DFT results

| Formula | Space group | System | Method | Remark | Result |
|---|---|---|---|---|---|
| tetragonal CdPb2SeTe2 | I4mm | under biaxial strain of +2% in the (001) plane | PET-MAD-S 1.6 (machine-learned potential) | - | V/N 31.9 Å3/atom |
| trigonal Au2LiH6 | P321 | - | RPBE+D3 | - | electronic DOS in a window of about ±0.2 eV centered on the Fermi energy 0.107 states/eV per atom |
| tetragonal Pb2RbCsI6 | P4/mmm | - | PBE+D3(BJ) | - | CBM effective mass 0.16 m_0 |
| rhombohedral AlInNSb | R3m | - | PET-OMat-S (machine-learned potential) | - | lowest q = 0 optical phonon frequency ν_opt (minus sign if imaginary) 68.36 cm-1 |
| alpha-Ti | P63/mmc | - | GGA-PBE | doubtful: it includes the strain energy of another functional's geometry | E − E_bcc -111.4 meV atom⁻¹ |
| hexagonal Mo2WNbS8 | P-6m2 | external pressure of 1 GPa | PBE+D3(BJ) | - | change in cell volume -1.790 % |
| cubic Pb2LiO6I | Fm-3m | - | HSE06@PBE | - | computed smallest valence-to-conduction band gap at the same k-point 3.993 eV |
| trigonal RuWN2 | P3m1 | external pressure of 10 GPa | optB88-vdW | - | electronic DOS in a window of about ±0.2 eV centered on the Fermi energy 0.577 states/eV per atom |
| orthorhombic TaZr2TiSi4 | Pmm2 | - | GGA-PBEsol | - | V/N 16.5 Å3/atom |
| Ti2Si2S4TeSe3 | - | 2D sheet | GGA-PBEsol | doubtful | E_vac − EF 5.34 eV |
| orthorhombic Zr3HfO8 | Cmmm | external pressure of 2 GPa | HSE06@PBE | - | computed smallest valence-to-conduction band gap at the same k-point 5.468 eV |
| rhombohedral In2AlScO6 | R3 | uniaxial strain ∥ [0001]: -1.5% | GGA-PBEsol | - | computed smallest valence-to-conduction band gap at the same k-point 2.567 eV |